{"compound": "gas-phase dissociation iPrCp → C8H10 (SMILES CC(C)C1=CC=C[C]1) + H", "system": "parent molecule: isopropylcyclopentadienyl radical", "method": "PBE0-D3(BJ)//ωB97X-D3(BJ)", "remark": "not checked against measurements", "bond dissociation energy at 0 K [eV]": 4.73}
{"compound": "pseudomorphic W/Pd(100)", "method": "DFT (PBEsol)", "remark": "the same calculation in r2SCAN+rVV10 missed its lab check on wetting", "energy per atom to add monolayer 1 from the unstrained bulk metal (negative if it wets) [eV]": 0.99, "energy per atom to add monolayer 2 from the unstrained bulk metal [eV]": 0.02, "energy per atom to add monolayer 3 from the unstrained bulk metal [eV]": 0.48, "change in surface energy from the first monolayer, against the bulk metal [J/m²]": 2.12, "binding energy per atom of the first monolayer against free atoms (positive if bound) [eV]": 8.15, "energy per atom to bury the first monolayer under the substrate's top layer [eV]": -1.47}
{"compound": "Ge", "system": "Bi_Ge-Vac_Ge, overall spin moment 2 μB when the defect charge is -1, 1 μB when it is -2", "method": "DD-r2SCAN", "remark": "the spin is unsure; depends on the cell's size; such barriers missed their lab check, and real ones can be far lower", "Marcus capture barrier (electron capture at charge -1) [eV]": 0.75, "Marcus capture barrier (hole capture at charge -2) [eV]": 0.74}
{"compound": "α-quartz SiO2", "space_group": "P3221, no. 154", "system": "point defect N_O, charge +1, spin 1, about C1 symmetry, nucleus: O with 2 Si at 1.58 to 1.63 Å, 2.67 Å from the atom with the most spin", "method": "HSE06 hybrid DFT", "remark": "HSE06, which gave the structure, may spread the hole too far", "principal ¹⁷O hyperfine value (smallest in size) [MHz]": 2.11, "principal ¹⁷O hyperfine value (middle in size) [MHz]": 3.53, "principal ¹⁷O hyperfine value (largest in size) [MHz]": -7.65, "core-polarization part of the isotropic ¹⁷O hyperfine coupling [MHz]": 3.22}
{"compound": "intermediate in the aqueous cleavage of the Si-H bond of SiH2(SiH3)-H (a cluster model of silicon) by F⁻", "system": "3 further explicit waters, etchant at 1 mol/L, associative path; at this point: adduct", "method": "ωB97M-V/SMD//B3LYP-D4", "Si-H Wiberg bond order (bond to the leaving group)": 0.80, "intrinsic atomic orbital charge on the central Si [e]": 0.56, "intrinsic atomic orbital charge on the leaving H [e]": -0.28, "Si-F Wiberg bond order (new bond)": 0.26}
{"compound": "bare TiN(100) slab", "system": "reaction MoCl5 → MoCl4* + Cl* at a full inhibitor layer of pivalic acid (bound by tBuCOOH → C5H9O2* + ½ H2; 3.9 per nm²), less one molecule per cell,, surface cell area 1.78 nm², p = 10 Pa", "method": "transition-state theory on rev-vdW-DF2//r2SCAN+rVV10", "remark": "not checked against measurements; a product has no bond to the surface, and might desorb; each molecule is taken to wait as the bound ion; the adsorbed precursor is ionized, so this holds only at about one per cell; the product can fall back, so it assumes a further step that takes 1 s; with estimated vibrations", "log10 of the net rate per site in s⁻¹, ignoring competing reactions (250 °C)": -0.3, "log10 of the net rate per site in s⁻¹, ignoring competing reactions (400 °C)": -3.6, "log10 of the net rate per site in s⁻¹, ignoring competing reactions (550 °C)": -5.6}
{"compound": "amorphous In-Ga oxide (In:Ga = 2:1)", "system": "In atom (neighbours O at 2.09, 2.10, 2.11, 2.17 and 2.21 Å; nearest metal Ga at 3.07 Å; 2.34 Å from the defect) at an O vacancy (charge +1; the missing O was bonded to 4 In; nearest metals In at 1.9 Å, In at 2.1 Å, In at 2.3 Å, In at 2.5 Å and Ga at 3.4 Å)", "method": "r2SCAN meta-GGA", "remark": "not checked against measurements; a learned potential made the glass; it may ionize in a larger cell; this method's Ga and In couplings were 30 to 70% too small in two measured radicals; the isotropic part lacks core polarization; this form is never the stable one in HSE06", "isotropic ¹¹⁵In hyperfine coupling [MHz]": 286, "principal ¹¹⁵In hyperfine value (smallest in size) [MHz]": 276, "principal ¹¹⁵In hyperfine value (middle in size) [MHz]": 278, "principal ¹¹⁵In hyperfine value (largest in size) [MHz]": 304}
{"compound": "initially bare m-ZrO2(-111) at an oxygen replacement density of 3.0 nm⁻², with 2 Cl taking the place of each O", "system": "reaction O(surface) + Cl2(g) → 2 Cl(surface) + 1/2 O2(g), lateral cell area of 1.33 nm²", "method": "r2SCAN+rVV10", "remark": "not checked against measurements", "mean reaction energy (from zero up to this coverage) [eV]": -1.30}
{"compound": "α-Al2O3", "space_group": "R-3c, no. 167", "system": "point defect Sb_Al", "method": "r2SCAN with HSE06 band edges", "remark": "such peaks were too low in GaN", "emission peak if radiative (hole capture at charge 0) [eV]": 2.85}
{"compound": "clean Mo(110) surface", "system": "Zr atom (bonded to 4 N) of intact adsorbed Zr(NMe2)4, 0.89 nm⁻² coverage", "method": "r2SCAN ΔSCF on r2SCAN+rVV10 geometries", "remark": "not checked against measurements; less sure for a transition metal in a compound", "core-level Zr 3d5/2 binding-energy shift (relative to Zr bonded to 4 N in gaseous Zr(NMe2)4, after adding the adsorbate-free surface's work function) [eV]": -0.77, "initial-state part of the Zr 3d5/2 shift (relative to Zr bonded to 4 N in gaseous Zr(NMe2)4, after adding the adsorbate-free surface's work function) [eV]": 1.88, "final-state (screening) part of the Zr 3d5/2 shift (relative to Zr bonded to 4 N in gaseous Zr(NMe2)4, after adding the adsorbate-free surface's work function) [eV]": -2.65}
{"compound": "clean Ru(0001) surface", "system": "tricarbonyl(trimethylenemethane)ruthenium adsorbed on a full inhibitor layer of butylamine (bound by BuNH2 → C4H10N* + ½ H2; 2.5 per nm²), less one molecule per cell,, lateral cell area: 1.57 nm²", "method": "r2SCAN+rVV10", "remark": "not checked against measurements", "molecular adsorption energy (negative if bound) [eV]": -3.99}
{"compound": "β-phase ZrF4(100) with a single added ZrF4 unit", "system": "reaction Zr(Me2amd)2* + F* + H(Me2amd)(g) → Zr(Me2amd)3* + HF(g) (Me2amd = N,N'-dimethylacetamidinate) at the added Zr atom (originally bonded to 6 F), lateral cell area of 1.54 nm²", "method": "RPBE//r2SCAN+rVV10", "remark": "not checked against measurements; a state may be metastable", "reaction energy of the ligand's uptake [eV]": 1.06}
{"compound": "breakdown of RhCl(CO)2* into RhCl(CO)* and CO* on an Rh(111) surface carrying a preadsorbed Cl layer of 6.0 atoms per nm²", "system": "simulation cell of 1.01 nm² in the surface plane", "method": "RPBE//rev-vdW-DF2", "remark": "an adsorbed state may be short-lived", "activation barrier from the adsorbed reactant [eV]": 0.54}
{"compound": "tetragonal WSi2", "space_group": "I4/mmm, no. 139", "system": "C11b-type structure, tensile axis [110], uniaxial stress state", "method": "r2SCAN meta-GGA", "remark": "past the first instability in r2SCAN", "true tensile stress (at 12.5% tensile strain) [GPa]": 37.0, "true tensile stress (at 15% tensile strain) [GPa]": 40.0, "true tensile stress (at 17.5% tensile strain) [GPa]": 42.0, "true tensile stress (at 20% tensile strain) [GPa]": 43.1, "true tensile stress (at 22.5% tensile strain) [GPa]": 43.4, "true tensile stress (at 25% tensile strain) [GPa]": 43.1}
{"compound": "amorphous Si3N4 surface with 4.3 NH2 nm⁻² and 4.3 NH nm⁻²", "system": "reaction iPrOH → OiPr* + H* (by O-H scission, opening one of the surface's Si-N bonds; iPrOH = isopropanol), lateral cell area: 1.16 nm²", "method": "r2SCAN+rVV10", "remark": "this method missed its lab check on barriers; its edge-sharing tetrahedra may be unusually reactive; one patch of a glass that a learned potential made; the slab has a lower form", "activation barrier (from the adsorbed state) [eV]": 1.32, "transition-state energy (relative to the separated reactants) [eV]": 0.41}
{"compound": "NaCl-type Al0.75Sc0.25N with Ge on 6.25% of cation sites, compensated by 2.08% cation-site vacancies", "system": "relaxed lattice parameters and positions (zero stress), one Al32Sc12Ge3N48 SQS, no configurational averaging", "method": "r2SCAN meta-GGA", "remark": "the same calculation in r2SCAN+rVV10 missed its lab check", "energy relative to the wurtzite phase [meV per formula unit]": 223.3}